Computed values

ScBaO3 (space group Pm-3m, No. 221) by HSE06 hybrid DFT => computed energy band gap 0.00 eV